1. aluminum nitride (AlN), ruthenium on the aluminum site, charge -2, 3 unpaired electrons, no free-carrier scattering, averaged over directions: HSE06 (partly with r2SCAN force constants) + T-matrix and Boltzmann transport (remark: the same calculation in r2SCAN missed its lab check on dopants that give free carriers; the defect's scattering is probably a little low; leaves out scattering by the defect's spin or reorientation) concentration of defects at which the phonon thermal conductivity at room temperature falls by 10% 2.2e+18 per cm³, concentration of defects at which the phonon thermal conductivity at room temperature falls by 50% 3.8e+19 per cm³
2. zinc(II) oxide (ZnO), nitrogen interstitial, charge +1, 2 unpaired electrons, no free-carrier scattering, averaged over directions: HSE06 (partly with r2SCAN force constants) + T-matrix and Boltzmann transport (remark: the same calculation in r2SCAN missed its lab check on dopants that give free carriers; the defect's scattering is probably a little low; leaves out scattering by the defect's spin or reorientation; from a small supercell, whose images affect the defect strongly) concentration of defects at which the phonon thermal conductivity at room temperature falls by 10% 2.7e+19 per cm³, concentration of defects at which the phonon thermal conductivity at room temperature falls by 50% 4.5e+20 per cm³
3. bixbyite In2O3 [Ia-3], Er on In's site, C2-symmetric In site, charge +2, no free-carrier scattering: r2SCAN + T-matrix and Boltzmann transport (remark: this method missed its lab check on dopants that give free carriers; the defect's scattering is probably a little low) concentration of defects at which the phonon thermal conductivity at room temperature falls by 10% 4e+19 per cm³, concentration of defects at which the phonon thermal conductivity at room temperature falls by 50% 7.4e+20 per cm³
4. 3C-silicon carbide [No. 216], copper on the carbon site, charge +2, 1 unpaired electron, no free-carrier scattering: HSE06 (partly with r2SCAN force constants) + T-matrix and Boltzmann transport (remark: the same calculation in r2SCAN missed its lab check on dopants that give free carriers; the defect's scattering is probably a little low; leaves out scattering by the defect's spin or reorientation; may not be converged in the phonon mesh; rough, as its electronic state depends on the k-points) concentration of defects at which the phonon thermal conductivity at room temperature falls by 10% 1.5e+18 per cm³, concentration of defects at which the phonon thermal conductivity at room temperature falls by 50% 2.5e+19 per cm³